compound, system, theory, remark, transition level below conduction band (-1/-2) [eV], transition level above valence band (-1/-2) [eV]
O at an interstitial site in a-InGaZnO4, "at a site where it rests at charge 0 as a peroxide ion, with O bonded to Ga at 1.86 Å, and O bonded to Zn at 2.01 Å, In at 2.15 Å", HSE06 (relaxed in HSE06), "a learned potential made the glass; not checked against measurements, and a related check on crystals missed; one site in one model; includes a lasting rearrangement of the glass; a lower form of another sort isn't counted", 1.74, 0.89